DFT results

| compound | space group | case | method | E_vac − EF [eV] |
|---|---|---|---|---|
| NbIr2 | I41/amd | (116) surface | r²SCAN | 5.00 |